amorphous oxide of In and Zn in the atomic ratio 1:3, Zn atom (neighbours O at 1.83, 1.86 and 1.97 Å; nearest metal Zn at 2.91 Å; 2.24 Å from the defect) at an O vacancy (charge +2; the missing O was bonded to 1 In and 3 Zn; nearest metals Zn at 2.2 Å, Zn at 2.4 Å, Zn at 2.4 Å, In at 2.6 Å and Zn at 3.1 Å) by DFT-r2SCAN (remark: such values missed their lab check; a learned potential made the glass) => electric quadrupole interaction constant C_Q(⁶⁷Zn) 51.7 MHz, quadrupolar asymmetry parameter ηQ 0.63
amorphous In-Ga-Zn-O (In:Ga:Zn = 2:1:3), Zn atom (bonded to 4 O; 3.09 Å from the defect) at an O vacancy (charge +2; the missing O was bonded to 2 In and 2 Zn; nearest metals In at 2.3 Å, In at 2.6 Å, Zn at 2.7 Å, Zn at 3.0 Å and Zn at 3.1 Å) by LAK on r²SCAN geometries (remark: such values missed their lab check; a learned potential made the glass) => electric quadrupole interaction constant C_Q(⁶⁷Zn) 17.0 MHz
YAl3N4 in Cm, Pt on Al's site, an ordered alloy, on the 2a site with 4 N neighbours at a mean 1.95 Å by DFT-HSE06 (remark: spin-orbit coupling matters here, and is left out; less sure for a partly filled d or f shell; a charge may not be stable; the host's gap may be too narrow) => E(+2/+1) - E_VBM 1.01 eV, E_CBM - E(+2/+1) 2.72 eV, E(+1/0) - E_VBM 1.06 eV, E_CBM - E(+1/0) 2.67 eV, E(-1/-2) - E_VBM 2.58 eV, E_CBM - E(-1/-2) 1.15 eV
4H-carborundum, C-site N next to a C monovacancy, one C(h) and one C(k) site, total magnetic moment 0 μB in charge state +1 and 1 μB in charge state 0, metastable configuration for charge 0 by HSE06 + one-dimensional multiphonon theory (remark: other routes probably dominate; such values missed their lab check badly, and real capture can be far faster) => σp(T = 300 K) for direct multiphonon capture of a hole at a defect of charge 0 8.6e-23 cm², σp(T = 150 K) for direct multiphonon capture of a hole at a defect of charge 0 2e-23 cm², σp(T = 450 K) for direct multiphonon capture of a hole at a defect of charge 0 4.3e-22 cm², hole trapping coefficient at 300 K via direct multiphonon emission, trap charge state 0 prior to capture 7.8e-16 cm³/s, Ea(σp) near 300 K, q = 0 before capture 0.08 eV
bixbyite In2O3 in Ia-3, C on O's site next to W on In's site, charge +3, on the In site with 6 O at 2.13 to 2.23 Å, atom: W with 1 C at 1.90 Å and 5 O at 1.95 to 2.04 Å, part of the defect by HSE06 ΔSCF on r²SCAN geometries (remark: such values missed their lab check, which had only other elements) => W 4f core-level binding energy shift relative to substitutional W on the In site in charge state +3 -1.52 eV
wurtzite InN in P63mc, C on In's site, charge +1, C relaxed off the site, no free-carrier scattering, 1e20 defects/cm³, 300 K, relaxation-time approximation by HSE06 (partly with r²SCAN force constants) + T-matrix and Boltzmann transport (remark: the same calculation in r2SCAN missed its lab check on dopants that give free carriers; the defect's scattering is probably a little low; from a small supercell, whose images affect the defect strongly; rough, as an atom is too loosely held to be harmonic) => vibrational frequency below which modes carry 50% of the phonon heat flux 2.7 THz, mean free path below which phonons carry 50% of the heat 22 nm
monoclinic zirconium(IV) oxide, Zr-site Os, charge -1, spin 1/2, about C1 symmetry, nucleus: Os with 6 O at 2.01 to 2.21 Å, part of the defect and with the most spin by PBEsol on HSE06 geometries => N↑ − N↓ in the atom's Voronoi cell 0.770 electrons
Ir(111) with one fcc-bound O atom per four top-layer Ir atoms (2×2 periodicity), Ta atom (bonded to 5 F, and to O of the surface) of intact adsorbed TaF5, surface concentration Γ = 0.98 nm⁻² by r²SCAN ΔSCF on r²SCAN+rVV10 geometries (remark: its lab check passed, but had no case like this; its calibration, in a metal, may not carry over; a bond of the surface opens; less sure for a transition metal in a compound) => Ta 4f7/2 core-level binding energy relative to EF (calibrated against one experimental peak) 25.66 eV
reaction Al(CH3CH(CH2)CH3)(MeCp)* → Al(MeCp)* + CH3CH(CH2)CH3* on Al-terminated D023-ZrAl3(110) by RPBE//rev-vdW-DF2 (remark: this method puts whole depositions too far uphill) => ΔE_rxn (species adsorbed separately) -0.41 eV
fluorine-on-oxygen substitutional defect in Ga₂O₃ (amorphous), Ga–O bond distances of 1.84, 1.84 and 1.91 Å at this oxygen site before the defect is introduced by DD-PBE0 (remark: a learned potential made the glass; not checked against measurements; one site in one model; one of its charges may have a lower form; may include the glass's own relaxation; the ion has left its site, so it's more like an interstitial near a neutral vacancy; includes a lasting rearrangement of the glass) => E_CBM - E(+1/-1) 0.61 eV
hydroxyl-covered wurtzite-type ZnO(0001) bearing 5.6 bridge-bonded OH groups per square nanometer, adsorbed atomic O, surface concentration Γ = 0.92 nm⁻² by r²SCAN on r²SCAN+rVV10 geometries (remark: the slab has an unscreened polarization field; a bond of the surface opens) => adsorbate-induced vacuum level shift relative to the adsorbate-free surface 0.82 eV
amorphous Al2O3 between TaN(001) electrodes with 4.8 more O per nm², O atom (bonded to 3 Al at 1.80 to 1.82 Å; 5.2 Å from the defect's centre; 3.8 Å into the amorphous Al2O3 from the electrode's outer plane) at an O vacancy (2.0 Å into the amorphous Al2O3 from the electrode's outer plane) in a stack by LAK ΔSCF on r²SCAN geometries (remark: atoms' shifts narrowly missed their lab check; one small model of the interface; the stack has a lower, rebuilt form; includes a wider rearrangement of the stack; the oxide's binding energies are probably too high) => Fermi-level-referenced O 1s binding energy (calibrated with one measured line) 532.54 eV
hexagonal Ti₃SiC₂ (titanium carbosilicide) in P6₃/mmc, Pt diffusion via vacancies, Si-site substitutional–vacancy pair, vacancy also on the Si site by optB86b-vdW on r²SCAN geometries (remark: the same calculation in r2SCAN missed its lab check; diffusion in real samples may be far faster) => Ea for diffusion, equilibrium cv, vs. bulk Si 2.97 eV
Ga_As substitutional defect near the Al₂O₃/In₀.₅Ga₀.₅As(001) interface (cation-terminated In₀.₅Ga₀.₅As face), In₀.₅Ga₀.₅As side of interface 2 between the lower cation-terminated In₀.₅Ga₀.₅As(001) surface and Al₂O₃, depth 4.7 Å, site bonded to 2 Ga and 2 In by DFT-HSE06 (remark: one site in one model; this method missed its lab check) => Fermi contact coupling of 69Ga at the atom carrying the most spin, charge state +1 -27.8 MHz
intermediate in the aqueous cleavage of the Si-C bond of Si(OH)3-C2H5 (a cluster model of a low-k film, as made or after a plasma) by acid hydrolysis with H3O⁺, 3 further explicit waters, etchant at 1 mol/L, dissociative path; at this point: with the bond broken and nothing in its place by ωB97M-V/SMD//B3LYP-D4 => Si-C WBO (bond to leaving group) 0.07, IAO charge on the central Si atom 1.97 e, IAO charge on the leaving C -0.44 e
gaseous SnPhCl3, name: trichloro(phenyl)tin by G0W0@ωB97X-D3(BJ)//ωB97X-D3(BJ) (remark: not checked against measurements) => vertical ionization energy from occupied level 2 (counted from the HOMO, degenerate levels as one) 11.2 eV, vertical ionization energy from occupied level 3 (counted from the HOMO, degenerate levels as one) 11.8 eV, vertical ionization energy from occupied level 4 (counted from the HOMO, degenerate levels as one) 12.2 eV, vertical ionization energy from occupied level 5 (counted from the HOMO, degenerate levels as one) 12.7 eV, vertical ionization energy from occupied level 6 (counted from the HOMO, degenerate levels as one) 12.9 eV, vertical ionization energy from occupied level 7 (counted from the HOMO, degenerate levels as one) 13.5 eV